| formula | symmetry | functional | relative energy of the chalcopyrite phase [meV atom⁻¹] |
|---|---|---|---|
| rhombohedral rubidium scandium sulfide RbScS2 | R-3m | r2SCAN | 144 |